a free-standing (011) film of 8 cation layers cut from polar orthorhombic (Pca21) ZrO2 (polar axis c, at -3% biaxial strain, with 1 × (OH⁻ added on the positive face and H⁺ added on the negative face) per 36 Å² cell) was studied in one-shot HSE06 on r2SCAN+rVV10 orbitals and geometries (remark: not checked against measurements; it may have no barrier to the lower form; rough, as the bare film leaves this phase; only metastable), where its energy change from the bare film (per pair of charges put on the faces, taking up H2O, negative if favorable) equals -0.340 eV.
Within HSE06 hybrid DFT, N on O's site in amorphous InGaZnO4 (cooled at 270 K/ps) (at an O site originally bonded to Ga at 1.83 Å, Zn at 2.02 Å, In at 2.14 Å, In at 2.21 Å) (remark: a learned potential made the glass; not checked against measurements, and a related check on crystals missed; one site in one model) is found to have a reaction energy of filling the O vacancy (negative if favourable) (from ½N2, charge 0 when empty and -1 when filled, Fermi level at the conduction band minimum) of -0.15 eV and a reaction energy of filling the O vacancy (negative if favourable) (from ½N2, charge +2 when empty and -1 when filled, Fermi level at the conduction band minimum) of -0.54 eV.
Within rev-vdW-DF2, cleavage of SiHN(CH3)2* into N(CH3)2* and SiH* on PtSi(011) terminated by Si (axis convention b < a < c) (remark: not checked against measurements) is found to have a reaction energy (each species adsorbed separately) of 0.09 eV.
Within rev-vdW-DF2, an ordered monolayer of the thiol C6H6S (R-SH → RS* + H*, R = phenyl, H* on a surface anion) on clean (-111) surface of monoclinic HfO2 (2.29 molecules per nm², 1 per cell) (remark: this kind of calculation missed its lab check; such changes were mostly too negative) is found to have a change in work function on coating (the step in the vacuum level, with no band bending) of -0.74 eV.